| crystal | symmetry | theory | result | experimental value |
|---|---|---|---|---|
| CoO | C2/m, monoclinic | r²SCAN+U | density 6.42 g/cm³; energy above competing phases 40 meV/atom | CoO (halite, Fm-3m): density 6.45 g/cm³ (calculated from molar volume) |
| Ir5Bi | P2_1/m, monoclinic | r2SCAN | density 17.26 g/cm³; energy above competing phases 50 meV/atom; cohesive energy 6.28 eV/atom; states at Fermi level 0.77 per eV per atom | - |
| Ag2RhSiSe5 | C2/m, monoclinic | r²SCAN+rVV10 | density 5.77 g/cm³; energy above competing phases 86 meV/atom; cohesive energy 3.70 eV/atom | - |
| Ac6OsO12 | R-3 | r2SCAN | density 8.66 g/cm³; energy above competing phases 9 meV/atom; cohesive energy 6.45 eV/atom | - |
| CuTiS2 | Pm, monoclinic | r²SCAN+rVV10 | density 4.40 g/cm³; energy above competing phases 117 meV/atom; cohesive energy 4.89 eV/atom; states at Fermi level 0.20 per eV per atom | - |
| Ti7Ge | P222, orthorhombic | r2SCAN | density 5.01 g/cm³; energy above competing phases 63 meV/atom; cohesive energy 4.77 eV/atom; states at Fermi level 0.75 per eV per atom | - |
| LiMn2Pd3 | P4/nmm, tetragonal | r2SCAN | density 8.39 g/cm³; energy above competing phases 4 meV/atom; cohesive energy 3.89 eV/atom; states at Fermi level 0.27 per eV per atom | - |
| TlCrTe2 | Fd-3m, cubic | r²SCAN+rVV10 | density 7.66 g/cm³; energy above competing phases 58 meV/atom; cohesive energy 3.15 eV/atom; states at Fermi level 0.45 per eV per atom | - |
| Na26Al2P6Te7 | P-3, trigonal | SCAN | density 2.59 g/cm³ | - |
| Co2Rh | Pnma, orthorhombic | PBEsol | density 10.50 g/cm³; energy above competing phases 58 meV/atom; states at Fermi level 1.03 per eV per atom | - |
| LaHfNbO5 | Pbca, orthorhombic | r2SCAN | density 7.85 g/cm³; energy above competing phases 69 meV/atom; cohesive energy 7.28 eV/atom | - |
| BaLaCuF7 | P1 | r2SCAN | density 5.43 g/cm³; cohesive energy 5.18 eV/atom | - |
| MgFeGeVO6 | P1 | r²SCAN+U | density 4.94 g/cm³; energy above competing phases 41 meV/atom | - |
| CsAu3Sn | Pm-3m, cubic | r²SCAN+rVV10 | density 9.41 g/cm³; energy above competing phases 168 meV/atom; cohesive energy 3.25 eV/atom; states at Fermi level 0.14 per eV per atom | - |
| FeGeS2 | P-4, tetragonal | r²SCAN+rVV10 | density 3.90 g/cm³; energy above competing phases 56 meV/atom; cohesive energy 4.16 eV/atom; states at Fermi level 0.14 per eV per atom | - |
| Sr4Co3RuO12 | I41/a | r²SCAN+U | density 5.76 g/cm³; energy above competing phases 29 meV/atom; states at Fermi level 0.24 per eV per atom | - |